{"formula": "A-La2O3", "case": "substitutional zinc impurity at the lanthanum site, charge -2, spin 1/2, about Cs symmetry, nucleus: La with 7 O at 2.34 to 2.76 Å, 6.16 Å from the atom with the most spin", "xc": "PBEsol on HSE06 geometries", "remark": "this charge is never the stable one; the isotropic part lacks core polarization", "isotropic ¹³⁹La hyperfine coupling a [MHz]": 33.7, "axial ¹³⁹La hyperfine coupling b (A∥ = a + 2b) [MHz]": 0.18}